First-principles data

## oxidative attack of the ClO⁻ ion in water on the Si–Si bond of Si(OH)F-Si at a (100)-type edge of the hydrogen-terminated Si10 cage model of silicon, multistep oxidation in 1 M etchant with 3 extra explicit solvent waters
ωB97M-V/SMD//B3LYP-D4 results
remark: this method missed its lab check
Gibbs energy of the reactant complex relative to the separated reactants (25 °C): 8.7 kJ/mol
Gibbs energy of the intermediate relative to the separated reactants (adduct, 25 °C): -1.2 kJ/mol
Gibbs energy of the second transition state relative to the separated reactants (Si-O forms, Si-Si breaks and O-Cl breaks, 25 °C): 15.5 kJ/mol
Gibbs energy of the product complex relative to the separated reactants (25 °C): -479.7 kJ/mol

## non-crystalline HfO2 confined between the (001) faces of two TiN electrodes, O atom (bonded to 2 Hf at 2.03 to 2.17 Å and 1 Ti at 2.15 Å; bonded to the added Ti; 4.3 Å into the amorphous HfO2 from the electrode's outer plane) at Ti on Hf's site (2.1 Å into the amorphous HfO2 from the electrode's outer plane) in a stack
r2SCAN results
remark: one small model of the interface; the stack has a lower, rebuilt form
Bader charge of O (ground state): -1.35 e
gain of electrons on the atom with a core hole (in the bands within about 1 eV of the Fermi level): 0.00

## non-polar orthorhombic (Pbcn) HfO2 with La on 6.25% of the cation sites, compensating vacancies on 1.56% of the O sites and uncompensated vacancies on 1.56% of the O sites, fully relaxed Hf30La2O62 supercell, one special quasi-random structure
PBEsol results
remark: not checked against measurements
shortest edge of the pseudocubic cell: 4.956 Å
middle edge of the pseudocubic cell: 5.209 Å
longest edge of the pseudocubic cell: 5.681 Å

## the gas-phase insertion Si(CH3)3(N(CH3)2) + GeH2 → CH3GeH2Si(CH3)2N(CH3)CH3
transition-state theory with Eckart tunneling on ωB97M-V//ωB97X-D3(BJ) results
remark: this method missed its lab check on rates; may be far slower at low pressure
log10 of the reaction probability per collision (100 °C, high-pressure limit): -14.3
log10 of the reaction probability per collision (200 °C, high-pressure limit): -12.6
log10 of the reaction probability per collision (300 °C, high-pressure limit): -11.4
log10 of the reaction probability per collision (400 °C, high-pressure limit): -10.6